First-principles data

Q: What does HSE06 on r2SCAN geometries give for ZnO:Al (P6₃mc) with [Al] = 8.8×10²⁰ cm⁻³ (2.08% of Zn sites) (periodic array of neutral dopants, at the undoped r2SCAN lattice, no spin-orbit coupling) (remark: this method missed its lab check)?
A: The ε_F − ε_v is 3.451 eV, the absorption-edge blueshift is 1.061 eV, the electron optical effective mass is 0.413 m_e and the bare free-carrier plasmon energy is 1.72 eV.

Q: What does HSE06 on r2SCAN geometries give for GaN:Se (P6₃mc) with [Se] = 9.2×10²⁰ cm⁻³ (2.08% of N sites) (periodic array of neutral dopants, at the undoped r2SCAN lattice, no spin-orbit coupling) (remark: this method missed its lab check)?
A: The ε_F − ε_v is 4.267 eV, the absorption-edge blueshift is 1.236 eV, the electron optical effective mass is 0.404 m_e and the bare free-carrier plasmon energy is 1.77 eV.

Task: estimate the HSE06 on r2SCAN geometries result for InP:Se (F-43m, N_Se = 7.3×10²⁰ cm⁻³, 3.7% of P sites) (periodic array of neutral dopants, at the undoped r2SCAN+rVV10 lattice, no spin-orbit coupling) (remark: this method missed its lab check; the Fermi level is uncertain; the sampled k-points may miss some valleys).
Answer: ε_F − ε_v 2.387 eV and absorption-edge blueshift 1.094 eV

Q: What does DFT (r2SCAN) give for SnO2 (P42/mnm) with H on 1.04% of the O sites (5.7×10²⁰ cm⁻³) (periodic array of neutral dopants, at the undoped r2SCAN lattice, no spin-orbit coupling) (remark: the same calculation in HSE06 missed its lab check)?
A: The ε_F − ε_v is 2.709 eV, the absorption-edge blueshift is 1.050 eV, the electron optical effective mass is 0.385 m_e and the bare free-carrier plasmon energy is 1.44 eV.

Task: estimate the HSE06 on r2SCAN geometries result for β-phase Ga2O3 (C2/m) at a doping level of 1.6×10²¹ cm⁻³ (Nb substituting for 4.17% of the Ga atoms) (periodic array of neutral dopants, site beside 6 O, at the undoped r2SCAN lattice, site symmetry m, no spin-orbit coupling) (remark: this method missed its lab check; dopant states pin the Fermi level, so the carrier count is an estimate).
Answer: ε_F − ε_v 4.509 eV and absorption-edge blueshift 0.360 eV

Q: What does LAK on r2SCAN geometries give for Sn-doped GaN (P63mc, 2.78% of Ga sites substituted, 1.2×10²¹ cm⁻³) (periodic array of neutral dopants, at the undoped r2SCAN lattice, no spin-orbit coupling) (remark: the same calculation in HSE06 missed its lab check)?
A: The ε_F − ε_v is 3.789 eV, the absorption-edge blueshift is 1.273 eV, the electron optical effective mass is 0.495 m_e and the bare free-carrier plasmon energy is 1.84 eV.

Task: estimate the LAK on r2SCAN geometries result for heavily arsenic-doped 3C-SiC (F-43m, doping concentration 1.8×10²¹ cm⁻³, 3.7% C-site substitution) (periodic array of neutral dopants, at the undoped r2SCAN lattice, no spin-orbit coupling) (remark: the same calculation in HSE06 missed its lab check).
Answer: ε_F − ε_v 2.443 eV, electron optical effective mass 0.385 m_e and bare free-carrier plasmon energy 2.53 eV

Q: What does DFT (r2SCAN) give for GaAs:S (F-43m, N_S = 6.9×10²⁰ cm⁻³, 3.12% of As sites) (periodic array of neutral dopants, at the undoped r2SCAN lattice, no spin-orbit coupling) (remark: the same calculation in HSE06 missed its lab check; the sampled k-points may miss some valleys)?
A: The ε_F − ε_v is 1.617 eV, the absorption-edge blueshift is 0.742 eV, the electron optical effective mass is 0.212 m_e and the bare free-carrier plasmon energy is 2.12 eV.

Task: estimate the DFT (r2SCAN) result for Ge-doped InGaZnO4 (R3m, 6.25% of Zn sites, 7.7×10²⁰ cm⁻³) (crystal with Ga and Zn in separate layers, periodic array of neutral dopants, at the undoped r2SCAN lattice, no spin-orbit coupling) (remark: the same calculation in HSE06 missed its lab check).
Answer: ε_F − ε_v 3.131 eV, absorption-edge blueshift 1.409 eV, electron optical effective mass 0.496 m_e and bare free-carrier plasmon energy 2.06 eV

Q: What does DFT (r2SCAN) give for GaN (P63mc) with Ge on 2.78% of the Ga sites (1.2×10²¹ cm⁻³) (periodic array of neutral dopants, at the undoped r2SCAN lattice, no spin-orbit coupling) (remark: the same calculation in HSE06 missed its lab check)?
A: The ε_F − ε_v is 3.591 eV, the absorption-edge blueshift is 1.453 eV, the electron optical effective mass is 0.463 m_e and the bare free-carrier plasmon energy is 1.91 eV.

Task: estimate the LAK on r2SCAN geometries result for heavily Sb-doped 4H-SiC (P6_3mc) with 2.78% substitution on the Si sublattice (1.3×10²¹ cm⁻³) (periodic array of neutral dopants, site beside 4 C (quasi-cubic), at the undoped r2SCAN lattice, site symmetry 3m, no spin-orbit coupling) (remark: the same calculation in HSE06 missed its lab check; another form is close in energy, and other methods may prefer it).
Answer: ε_F − ε_v 3.300 eV, electron optical effective mass 0.457 m_e and bare free-carrier plasmon energy 2.01 eV

Q: What does TASK on r2SCAN geometries give for Sn-doped GaN (P63mc, 6.25% of Ga sites substituted, 2.7×10²¹ cm⁻³) (periodic array of neutral dopants, at the undoped r2SCAN lattice, no spin-orbit coupling) (remark: the same calculation in HSE06 missed its lab check; the Fermi level is uncertain)?
A: The ε_F − ε_v is 4.341 eV and the absorption-edge blueshift is 1.685 eV.

Q: What does DFT (r2SCAN) give for InP:Te (F-43m, N_Te = 3.1×10²⁰ cm⁻³, 1.56% of P sites) (periodic array of neutral dopants, at the undoped r2SCAN+rVV10 lattice, no spin-orbit coupling) (remark: the same calculation in HSE06 missed its lab check; the sampled k-points may miss some valleys)?
A: The ε_F − ε_v is 1.894 eV, the absorption-edge blueshift is 0.891 eV, the electron optical effective mass is 0.258 m_e and the bare free-carrier plasmon energy is 1.28 eV.

Q: What does TASK on r2SCAN geometries give for SnO2:As (P42/mnm, 6.25% of the Sn sublattice, [As] = 1.7×10²¹ cm⁻³) (periodic array of neutral dopants, at the undoped r2SCAN lattice, no spin-orbit coupling) (remark: the same calculation in HSE06 missed its lab check; the Fermi level is uncertain)?
A: The ε_F − ε_v is 3.298 eV and the absorption-edge blueshift is 0.882 eV.

Task: estimate the TASK on r2SCAN geometries result for β-Ga2O3 (C2/m) with Hf on 2.5% of the Ga sites (9.5×10²⁰ cm⁻³) (periodic array of neutral dopants, site beside 6 O, at the undoped r2SCAN lattice, no spin-orbit coupling) (remark: the same calculation in HSE06 missed its lab check).
Answer: ε_F − ε_v 5.057 eV, absorption-edge blueshift 1.009 eV, electron optical effective mass 0.445 m_e and bare free-carrier plasmon energy 1.72 eV

Q: What does HSE06 on r2SCAN geometries give for ZnO (P63mc) with Si on 6.25% of the Zn sites (2.6×10²¹ cm⁻³) (periodic array of neutral dopants, at the undoped r2SCAN lattice, no spin-orbit coupling) (remark: this method missed its lab check; the Fermi level is uncertain)?
A: The ε_F − ε_v is 4.383 eV and the absorption-edge blueshift is 2.230 eV.

Q: What does TASK on r2SCAN geometries give for 3C-SiC (F-43m) with N on 3.7% of the C sites (1.8×10²¹ cm⁻³) (periodic array of neutral dopants, at the undoped r2SCAN lattice, no spin-orbit coupling) (remark: the same calculation in HSE06 missed its lab check)?
A: The ε_F − ε_v is 2.700 eV, the electron optical effective mass is 0.358 m_e and the bare free-carrier plasmon energy is 2.63 eV.

Task: estimate the TASK on r2SCAN geometries result for ZnO (P63mc) with I on 6.25% of the O sites (2.6×10²¹ cm⁻³) (periodic array of neutral dopants, at the undoped r2SCAN lattice, no spin-orbit coupling) (remark: the same calculation in HSE06 missed its lab check; the Fermi level is uncertain).
Answer: ε_F − ε_v 3.278 eV and absorption-edge blueshift 1.447 eV

Task: estimate the LAK on r2SCAN geometries result for Ge-substituted InGaZnO4 (R3m, 11.1% of the Ga sublattice, 1.4×10²¹ cm⁻³) (crystal with Ga and Zn in separate layers, periodic array of neutral dopants, at the undoped r2SCAN lattice, no spin-orbit coupling) (remark: the same calculation in HSE06 missed its lab check).
Answer: ε_F − ε_v 3.226 eV, absorption-edge blueshift 1.258 eV, electron optical effective mass 0.463 m_e and bare free-carrier plasmon energy 2.01 eV

Task: estimate the LAK on r2SCAN geometries result for P-doped 3C-SiC (F-43m, 4.5×10²⁰ cm⁻³, 0.926% of C sites substituted) (periodic array of neutral dopants, at the undoped r2SCAN lattice, no spin-orbit coupling) (remark: the same calculation in HSE06 missed its lab check).
Answer: ε_F − ε_v 2.364 eV, electron optical effective mass 0.336 m_e and bare free-carrier plasmon energy 1.36 eV

Q: What does DFT (r2SCAN) give for InP (space group F-43m) doped with Se to 1.2×10²¹ cm⁻³ (6.25% substitution of P) (periodic array of neutral dopants, at the undoped r2SCAN+rVV10 lattice, no spin-orbit coupling) (remark: the same calculation in HSE06 missed its lab check; the sampled k-points may miss some valleys)?
A: The ε_F − ε_v is 2.079 eV, the absorption-edge blueshift is 1.097 eV, the electron optical effective mass is 0.301 m_e and the bare free-carrier plasmon energy is 2.37 eV.

Task: estimate the DFT (r2SCAN) result for GaN:O (P6₃mc) with [O] = 9.2×10²⁰ cm⁻³ (2.08% of N sites) (periodic array of neutral dopants, at the undoped r2SCAN lattice, no spin-orbit coupling) (remark: the same calculation in HSE06 missed its lab check).
Answer: ε_F − ε_v 3.373 eV, absorption-edge blueshift 1.204 eV, electron optical effective mass 0.427 m_e and bare free-carrier plasmon energy 1.72 eV

Task: estimate the HSE06 on r2SCAN geometries result for SiGe (F-43m) with Sb on 1.56% of the Ge sites (3.7×10²⁰ cm⁻³) (ordered alloy, periodic array of neutral dopants, at the undoped r2SCAN lattice, no spin-orbit coupling) (remark: this method missed its lab check).
Answer: ε_F − ε_v 1.223 eV, electron optical effective mass 0.324 m_e and bare free-carrier plasmon energy 1.25 eV

Q: What does DFT (r2SCAN) give for InP:S (F-43m, N_S = 7.3×10²⁰ cm⁻³, 3.7% of P sites) (periodic array of neutral dopants, at the undoped r2SCAN+rVV10 lattice, no spin-orbit coupling) (remark: the same calculation in HSE06 missed its lab check; the Fermi level is uncertain; the sampled k-points may miss some valleys)?
A: The ε_F − ε_v is 2.016 eV and the absorption-edge blueshift is 1.027 eV.

Task: estimate the TASK on r2SCAN geometries result for ZnO (P63mc) with Zr on 2.08% of the Zn sites (8.8×10²⁰ cm⁻³) (periodic array of neutral dopants, at the undoped r2SCAN lattice, no spin-orbit coupling) (remark: the same calculation in HSE06 missed its lab check).
Answer: ε_F − ε_v 3.370 eV, absorption-edge blueshift 1.488 eV, electron optical effective mass 0.512 m_e and bare free-carrier plasmon energy 2.18 eV

Task: estimate the DFT (r2SCAN) result for C2/m β-Ga2O3 with 1.67% Sn substitution on the Ga sublattice (6.3×10²⁰ dopants/cm³) (periodic array of neutral dopants, site beside 6 O, at the undoped r2SCAN lattice, site symmetry m, no spin-orbit coupling) (remark: the same calculation in HSE06 missed its lab check).
Answer: ε_F − ε_v 3.750 eV, absorption-edge blueshift 0.793 eV, electron optical effective mass 0.392 m_e and bare free-carrier plasmon energy 1.49 eV

Task: estimate the LAK on r2SCAN geometries result for 4H-SiC (P63mc) with N on 2.78% of the C sites (1.3×10²¹ cm⁻³) (periodic array of neutral dopants, site beside 4 Si (hexagonal), at the undoped r2SCAN lattice, site symmetry 3m, no spin-orbit coupling) (remark: the same calculation in HSE06 missed its lab check; another form is close in energy, and other methods may prefer it).
Answer: ε_F − ε_v 3.318 eV, electron optical effective mass 0.476 m_e and bare free-carrier plasmon energy 1.97 eV

Q: What does LAK on r2SCAN geometries give for In2O3 in the Ia-3 structure with 2.08% substitution of O by Cl (9.5×10²⁰ cm⁻³) (periodic array of neutral dopants, at the undoped r2SCAN lattice, no spin-orbit coupling) (remark: the same calculation in HSE06 missed its lab check)?
A: The ε_F − ε_v is 3.106 eV, the absorption-edge blueshift is 1.204 eV, the electron optical effective mass is 0.395 m_e and the bare free-carrier plasmon energy is 1.82 eV.

Task: estimate the TASK on r2SCAN geometries result for Ga-doped ZnO (P63mc, 2.78% of Zn sites substituted, 1.2×10²¹ cm⁻³) (periodic array of neutral dopants, at the undoped r2SCAN lattice, no spin-orbit coupling) (remark: the same calculation in HSE06 missed its lab check).
Answer: ε_F − ε_v 3.104 eV, absorption-edge blueshift 1.177 eV, electron optical effective mass 0.459 m_e and bare free-carrier plasmon energy 1.88 eV

Q: What does TASK on r2SCAN geometries give for Nb-doped InGaZnO4 (R3m, 6.25% of Ga sites, 7.7×10²⁰ cm⁻³) (crystal with Ga and Zn in separate layers, periodic array of neutral dopants, at the undoped r2SCAN lattice, site symmetry m, no spin-orbit coupling) (remark: the same calculation in HSE06 missed its lab check; another form is close in energy, and other methods may prefer it)?
A: The ε_F − ε_v is 3.602 eV, the absorption-edge blueshift is 0.932 eV, the electron optical effective mass is 0.409 m_e and the bare free-carrier plasmon energy is 1.61 eV.

Task: estimate the DFT (r2SCAN) result for β-phase Ga2O3 (C2/m) at a doping level of 3.2×10²¹ cm⁻³ (Ce substituting for 8.33% of the Ga atoms) (periodic array of neutral dopants, site beside 6 O, at the undoped r2SCAN lattice, no spin-orbit coupling) (remark: the same calculation in HSE06 missed its lab check; dopant states pin the Fermi level, so the carrier count is an estimate).
Answer: ε_F − ε_v 3.919 eV and absorption-edge blueshift 0.958 eV

Task: estimate the TASK on r2SCAN geometries result for ZnO:Si (P6₃mc) with [Si] = 8.8×10²⁰ cm⁻³ (2.08% of Zn sites) (periodic array of neutral dopants, at the undoped r2SCAN lattice, no spin-orbit coupling) (remark: the same calculation in HSE06 missed its lab check).
Answer: ε_F − ε_v 3.341 eV, absorption-edge blueshift 1.459 eV, electron optical effective mass 0.510 m_e and bare free-carrier plasmon energy 2.18 eV